Calculated properties

Calculations on Ge1 Si1 (Pmma) with HISS yield a computed band gap of 1.2 eV. Experimentally, Si0.5Ge0.5 (alloy, amorphous) has an optical gap of 1.43 eV (film, hydrogenated a-Si,Ge:H, about 50 at.% Ge, magnetron sputtered, Tauc plot).
With HSE06, we obtain for F7 In1 Lu1 Y1 (Amm2) a computed band gap of 5.2 eV.
Calculations on Cs2 F1 I3 V1 (Immm) (+3% uniaxial deformation along [010]) with LDA yield a computed band gap of 0.0 eV.
With HSE06, we obtain for NaZrRhSn (F-43m) a computed band gap of 1.5 eV.
With ωB97X, we obtain for As1 Cu1 K5 Sb1 (R3m) a computed band gap of 5.2 eV.
Calculations on Al1 As4 Ga1 In4 Sb2 (P1) with HSE06 yield a computed band gap of 0.5 eV.
Calculations on Au4PdSn3 (Pmm2) with HSE06 yield a computed band gap of 0.0 eV.
With PBEsol+DMFT, we obtain for Cr1 Ir5 (Cmmm) (constrained to the CrCu5 lattice) a computed band gap of 0.0 eV.